A Zn atom (bonded to 4 O at 1.90 to 2.14 Å) in glassy InGaZnO4 (sample 2, generated by quenching, no defect introduced) was studied in HSE06 on r2SCAN geometries (remark: such values missed their lab check; a learned potential made the glass), where its quadrupole coupling C_Q of ⁶⁷Zn equals -25.3 MHz.